First-principles data

SrY2F8 (space group C2) was studied in HSE12, where its calculated smallest valence-to-conduction band gap at the same k-point equals 9.535 eV.
KNaPH (space group P3m1) was studied in r2SCAN+D3(BJ)-ATM, where its calculated smallest valence-to-conduction band gap at the same k-point equals 1.987 eV.
A sheet of Bi2Sb4SeTe8 (space group C2/m) (1 layer) was studied in HSEsol, where its calculated smallest valence-to-conduction band gap at the same k-point equals 1.309 eV and its direction-averaged hole mass mh (harmonic mean) equals 0.405 m_0.
Tl2Cu2GeTe4 (space group Fmm2) was studied in HSE06, where its calculated smallest valence-to-conduction band gap at the same k-point equals 0.778 eV.
Zn2CdS3(110) surface (space group Cmc2_1) (17.5 Å slab) was studied in PBEsol, where its calculated smallest valence-to-conduction band gap at the same k-point equals 1.960 eV.
Within r2SCAN, Cs2PdH4(100) surface (space group P4_2/mnm) (6.1 Å slab) is found to have a calculated smallest valence-to-conduction band gap at the same k-point of 3.304 eV.
Within HISS, MgCdSSe(110) surface (space group P4/mmm) (16.3 Å slab) is found to have a calculated smallest valence-to-conduction band gap at the same k-point of 2.034 eV.
Experiment gives bulk CuGe2P3 (E1, F-43m) an optical gap of 0.9 eV (powder, 300 K, diffuse reflection). CuGe2P3(010) surface (space group Cc) (11.3 Å slab) was studied in HSE06, where its calculated smallest valence-to-conduction band gap at the same k-point equals 1.039 eV.
Within HSE12, a sheet of Mg2SeI2 (space group R-3m) (layer count 2) is found to have a calculated smallest valence-to-conduction band gap at the same k-point of 4.275 eV.
A (11-20) film of KIrF6 (potassium hexafluoroiridate(V)) (~8 Å thick, indexed on the ordered crystal's axes, outermost F replaced by Br) was studied in PBEsol, where its calculated smallest valence-to-conduction band gap at the same k-point equals 0.308 eV.
The (11-20) surface of KIrS2 (space group P-3m1) (3.7 Å film) was studied in HSE06, where its calculated smallest valence-to-conduction band gap at the same k-point equals 0.949 eV.
Within HSE06@PBE, the (010) surface of In2AlSb3 (space group Imm2) (13.6 Å film) is found to have a calculated smallest valence-to-conduction band gap at the same k-point of 1.325 eV.
Within HSE06, KAg3Te2(100) surface (space group C2/m) (15.7 Å slab) is found to have a calculated smallest valence-to-conduction band gap at the same k-point of 1.046 eV.
Within HSE06, CsRbPdSe2(010) surface (space group Imm2) (11.4 Å slab) is found to have a calculated smallest valence-to-conduction band gap at the same k-point of 1.474 eV.
Within HSE06, Cd5SSe4 (space group I-4) is found to have a calculated smallest valence-to-conduction band gap at the same k-point of 1.577 eV.
Within GLLB-SC, CdGePAs(010) surface (space group Cc) (4.1 Å slab) is found to have a calculated smallest valence-to-conduction band gap at the same k-point of 2.056 eV.
Within HISS, MgGaNO(100) surface (space group Pca2_1) (5.6 Å slab) is found to have a calculated smallest valence-to-conduction band gap at the same k-point of 3.645 eV.
Within r2SCAN, Pb3Zn2S2Te3(010) surface (space group Cm) (8.2 Å slab) is found to have a calculated smallest valence-to-conduction band gap at the same k-point of 1.278 eV.
Cd3HgS3Se(010) surface (space group Cm) (6.3 Å slab) was studied in HSEsol, where its calculated smallest valence-to-conduction band gap at the same k-point equals 2.544 eV.
Bi5SbSe2Te7 (space group Cm) was studied in HISS, where its calculated smallest valence-to-conduction band gap at the same k-point equals 0.722 eV and its direction-averaged hole mass mh (harmonic mean) equals 0.180 m_0.
Within HSE06, the (100) surface of Cd4ZnS4Te (space group I-4m2) (4.1 Å film) is found to have a calculated smallest valence-to-conduction band gap at the same k-point of 2.226 eV.
Within MGGAC, Pb3S2Se(100) surface (space group P2_1/m) (14.6 Å slab) is found to have a calculated smallest valence-to-conduction band gap at the same k-point of 1.129 eV.
Mg2Cd3S4Se(010) surface (space group Imm2) (8.2 Å slab) was studied in HSE03, where its calculated smallest valence-to-conduction band gap at the same k-point equals 2.557 eV.
Within HSE06+D3, a sheet of Sn3GeSSe7 (space group Cm) (layer number N = 1) is found to have a calculated smallest valence-to-conduction band gap at the same k-point of 1.395 eV.